Compound	Space group	Method	Remark	Enthalpy of mixing ΔH_mix from the P63/mmc end members AuBi and AuIn [meV atom⁻¹]
Au2InBi	P-6m2	DFT-r2SCAN	doubtful	10.68
Au6In5Bi	R32	HSEsol	doubtful	-4.426